First-principles data

* bare Mo(110) surface, reaction Si(OH)(OtBu)3 → Si(OtBu)3* + OH* (Si(OH)(OtBu)3 = tris(tert-butoxy)(hydroxy)silane) at a full inhibitor layer of butanethiol (bound by BuSH → C4H9S* + ½ H2; 5.9 per nm²), 1.54 nm² cell, gas at 10 Pa: transition-state theory on optB88-vdW//r2SCAN+rVV10 (remark: not checked against measurements; a structure isn't fully relaxed; a surface atom is drawn up, over an unknown barrier; from a constrained structure, not a true saddle; with estimated vibrations) log10(k/s⁻¹) from the adsorbed state at 250 °C -75.3
* a-HfO2 (6.7 OH/nm²), reaction O-H* + SiCl4 → O-SiCl3* + HCl, 1.19 nm² cell: r2SCAN+rVV10 (remark: one patch of a glass that a learned potential made) length of the Si-O bond created by the reaction, measured in the product 1.57 Å
* a-Al2O3 (7.2 OH/nm²), trimethylindium adsorbed on a full inhibitor layer of aniline (bound by aniline + OH* → C6H6N* + H2O; 4.5 per nm²), less one molecule per cell,, 1.11 nm² cell: transition-state theory on ωB97M-V//r2SCAN+rVV10 (remark: not checked against measurements; one patch of a glass that a learned potential made; the slab has a lower form; with estimated vibrations) k_B T² d ln k_des/dT for molecular desorption at 250 °C 1.20 eV, log10 k_des (k_des in s⁻¹) for desorption of the intact molecule at 150 °C 6.2, log10 k_des (k_des in s⁻¹) for desorption of the intact molecule at 250 °C 8.9, log10 k_des (k_des in s⁻¹) for desorption of the intact molecule at 350 °C 10.8
* bare Ru(0001) surface, reaction [C6H5O]* + Hf(NMe2)4 → NMe2* + [C6H5O]Hf(NMe2)3* (Hf(NMe2)4 = tetrakis(dimethylamido)hafnium) at a full inhibitor layer of phenol (bound by phenol → C6H5O* + ½ H2; 2.5 per nm²), less one molecule per cell,, 1.57 nm² cell: optB88-vdW//r2SCAN+rVV10 (remark: not checked against measurements) reaction energy from the separated reactants to the adsorbed products -2.06 eV
* bare W(110) surface, reaction [C4H9S]* + HfCp(OMe)3 → OMe* + [C4H9S]Hf(C5H5)(OMe)2 (HfCp(OMe)3 = (cyclopentadienyl)trimethoxohafnium) at a full inhibitor layer of butanethiol (bound by BuSH → C4H9S* + ½ H2; 6.1 per nm²), 1.48 nm² cell: optB88-vdW//r2SCAN+rVV10 (remark: not checked against measurements; an inhibitor lifts off the surface, over an unknown barrier; from a constrained structure, not a true saddle) energy of the transition state with respect to the separated reactants 6.34 eV, activation barrier relative to the adsorbed state 6.93 eV
* bare Cu(111), reaction Ru(EtCp)2 → Ru(EtCp)* + EtCp* (Ru(EtCp)2 = bis(ethylcyclopentadienyl)ruthenium) at a full inhibitor layer of 1-hexene (bound by BuCHCH2 → C6H11* + ½ H2; 2.7 per nm²), less one molecule per cell,, 1.48 nm² cell, gas at 10 Pa: transition-state theory on r2SCAN+rVV10 (remark: not checked against measurements; from a constrained structure, not a true saddle; the inhibitors move aside, over an unknown barrier; the product can fall back, so it assumes a further step that takes 1 s; with estimated vibrations) log10 of the net turnover frequency in s⁻¹ at 150 °C, neglecting competing reactions -18.8, log10 of the net turnover frequency in s⁻¹ at 250 °C, neglecting competing reactions -17.6, log10 of the net turnover frequency in s⁻¹ at 350 °C, neglecting competing reactions -16.8
* a-MoO3 with 4.1 OH/nm² (Mo native oxide model), reaction MoCl5 → MoCl4* + Cl* at a full inhibitor layer of butylphosphonic acid (bound by BuPO3H2 + OH* → PC4H10O3* + H2O; 3.4 per nm²), less one molecule per cell,, 1.46 nm² cell: r2SCAN+rVV10 (remark: not checked against measurements; a product has no bond to the surface, and might desorb; a surface atom is drawn up, over an unknown barrier; its electronic state is in doubt; may be too low, as electrons probably enter the slab's coarsely sampled conduction band; one patch of a glass that a learned potential made; the reference layer relaxed to a lower form) reaction energy from the separated reactants to the adsorbed products -0.46 eV
* W native oxide, modeled as a-WO3 with 4.1 OH/nm², MoO2Cl2 adsorbed on a full inhibitor layer of trimethoxy(propyl)silane (bound by Si(nPr)(OMe)3 + H* → SiC5H13O2* + CH4O; 2.0 per nm²), less one molecule per cell,, 1.46 nm² cell: transition-state theory on optB88-vdW//r2SCAN+rVV10 (remark: not checked against measurements; one patch of a glass that a learned potential made; with estimated vibrations) k_B T² d ln k_des/dT for molecular desorption at 400 °C 0.88 eV, log10 k_des (k_des in s⁻¹) for desorption of the intact molecule at 250 °C 9.4, log10 k_des (k_des in s⁻¹) for desorption of the intact molecule at 400 °C 11.3, log10 k_des (k_des in s⁻¹) for desorption of the intact molecule at 550 °C 12.5
* bare TiN(100), reaction RuCpEt(CO)2 → Ru(C5H5)(CO)2* + Et* (RuCpEt(CO)2 = dicarbonyl(cyclopentadienyl)(ethyl)ruthenium) at a full inhibitor layer of acetic acid (bound by AcOH → C2H3O2* + ½ H2; 5.6 per nm²), less one molecule per cell,, 1.78 nm² cell, gas at 10 Pa: transition-state theory on rev-vdW-DF2//r2SCAN+rVV10 (remark: not checked against measurements; with estimated vibrations) Arrhenius activation energy of the reaction from the adsorbed state at 250 °C 1.74 eV, log10(k/s⁻¹) from the adsorbed state at 250 °C -3.1, log10(k_−1/s⁻¹) for the reverse step at 250 °C 7.1, log10(forward TOF / s⁻¹) at 250 °C, without the back reaction -7.9
* a-SiO2 (4.1 OH/nm²), hydridodimethylaluminium adsorbed, 1.45 nm² cell, gas at 10 Pa: transition-state theory on ωB97M-V//r2SCAN+rVV10 (remark: not checked against measurements; one patch of a glass that a learned potential made; the slab has a lower form) log10 θ_eq of the intact molecule at 250 °C, neglecting reactions -2.4
* amorphous TiO2 with 4.1 OH per nm², reaction [C5H7O2]* + TiCl4 → Cl* + [C5H7O2]TiCl3* at a full inhibitor layer of acetylacetone (enol) (bound by Hacac + OH* → C5H7O2* + H2O; 2.0 per nm²), less one molecule per cell,, 1.46 nm² cell, gas at 10 Pa: transition-state theory on optB88-vdW//r2SCAN+rVV10 (remark: not checked against measurements; from a constrained structure, not a true saddle; one patch of a glass that a learned potential made; with estimated vibrations) log10(k/s⁻¹) from the adsorbed state at 250 °C 6.6
* bare cubic TaN(100), distorted, tetrakis(dimethylamido)hafnium adsorbed on a full inhibitor layer of aniline (bound by aniline → C6H6N* + ½ H2; 3.9 per nm²), 1.54 nm² cell: transition-state theory on r2SCAN+rVV10 (remark: not checked against measurements; its electronic state is in doubt; the ideal slab's distortion is peculiar to this cell; with estimated vibrations) k_B T² d ln k_des/dT for molecular desorption at 250 °C 0.71 eV, log10 of the pre-exponential factor for molecular desorption in s⁻¹ at 250 °C 19.1, log10 k_des (k_des in s⁻¹) for desorption of the intact molecule at 150 °C 10.6, log10 k_des (k_des in s⁻¹) for desorption of the intact molecule at 250 °C 12.3
* (0001) facet of hexagonal La2O3 bearing 10.0 hydroxyl (OH) groups per square nanometer, reaction O-H* + Ru(dmbd)(CO)3 → O-Ru(CO)3(dmbd·H)* (Ru(dmbd)(CO)3 = tricarbonyl(2,3-dimethylbutadiene)ruthenium), 1.20 nm² cell, gas at 10 Pa: transition-state theory on rev-vdW-DF2//r2SCAN+rVV10 (remark: this method missed its lab check on sticking probabilities; a lower path may exist; other bonds change too; the slab has a lower form; the surface has many forms, and lower ones may exist; with estimated vibrations) log10(k/s⁻¹) from the adsorbed state at 250 °C -4.5
* 4H-SiC(0001), with one H on each top Si atom, reaction Si-H* + Hf(OtBu)4 → Si-Hf(OtBu)3* + tBuOH (Hf(OtBu)4 = tetrakis(tert-butoxo)hafnium), 1.56 nm² cell: HSE06-D3(BJ)//r2SCAN+rVV10 (remark: r2SCAN+rVV10 missed its lab check on barriers; from a constrained structure, not a true saddle; on the hexagonally stacked one of this polytype's two terraces) activation barrier relative to the adsorbed state 2.16 eV, energy of the transition state with respect to the separated reactants 1.25 eV
* a-Si3N4 (F: 4.3 nm⁻², NH: 4.3 nm⁻²), reaction N-H* + Hf(OtBu)4 → N-Hf(OtBu)3* + tBuOH (Hf(OtBu)4 = tetrakis(tert-butoxo)hafnium), 1.16 nm² cell, gas at 10 Pa: transition-state theory on r2SCAN+rVV10 (remark: not checked against measurements; its edge-sharing tetrahedra may be unusually reactive; one patch of a glass that a learned potential made; the slab has a lower form) Arrhenius activation energy of the gaseous product's desorption step, 250 °C 0.68 eV, log10 of the frequency factor for desorption of the gaseous product in s⁻¹ at 250 °C 17.9, decadic logarithm of the rate constant for release of the gaseous product from the surface in s⁻¹ at 250 °C 11.4
* H-terminated Si(110) (one H per top-layer Si atom), reaction Si-H* + RuO4 → Si-(RuO4·H)*, 1.25 nm² cell: optB88-vdW//r2SCAN+rVV10 (remark: not checked against measurements) reaction energy from the separated reactants to the adsorbed products -2.66 eV
* pristine Si–Co–Si trilayer-terminated CoSi2(111), reaction [C6H6N]* + MoCl5 → Cl* + [C6H6N]MoCl4 at a full inhibitor layer of aniline (bound by aniline → C6H6N* + H*; 3.6 per nm²), less one molecule per cell,, 1.10 nm² cell, gas at 10 Pa: transition-state theory on r2SCAN+rVV10 (remark: not checked against measurements; from a constrained structure, not a true saddle; with estimated vibrations) log10 of the net turnover frequency in s⁻¹ at 250 °C, neglecting competing reactions 0.1, log10 of the net turnover frequency in s⁻¹ at 400 °C, neglecting competing reactions 4.0, log10 of the net turnover frequency in s⁻¹ at 550 °C, neglecting competing reactions 4.0
* hydroxylated m-ZrO2(-111) surface (4.5 bridging OH/nm²), MoCl5 adsorbed on a full inhibitor layer of ethanol (bound by EtOH + OH* → C2H5O* + H2O; 4.5 per nm²), 1.33 nm² cell, gas at 10 Pa: transition-state theory on r2SCAN+rVV10 (remark: not checked against measurements; with estimated vibrations) log10 θ_eq of the intact molecule at 400 °C, neglecting reactions -8.7
* hydroxylated wurtzite ZnO(0001), with 5.6 bridging OH per nm², reaction O-H* + HfCl4 → O-HfCl3* + HCl at a full inhibitor layer of aniline (bound by aniline + OH* → C6H6N* + H2O; 4.9 per nm²), less one molecule per cell,, 1.44 nm² cell: HSE06-D3(BJ)//r2SCAN+rVV10 (remark: not checked against measurements; other bonds change too; the polar slab has an unscreened field; the reference layer relaxed to a lower form) ΔE_r for non-interacting reactants going to non-interacting products 0.52 eV
* Si-OH/Ge-H-terminated Si0.5Ge0.5(100), every dimer having OH on its Si and H on its Ge, on alternate sides of the row, bis(ethylcyclopentadienyl)ruthenium adsorbed on a full inhibitor layer of (dimethylamino)trimethylsilane (bound by SiMe3(NMe2) + H* → SiC3H9* + C2H7N; 3.3 per nm²), less one molecule per cell,, 1.22 nm² cell: HSE06-D3(BJ)//r2SCAN+rVV10 (remark: not checked against measurements; one random arrangement of the alloy) energy change on adsorption of the intact molecule (negative if bound) -0.99 eV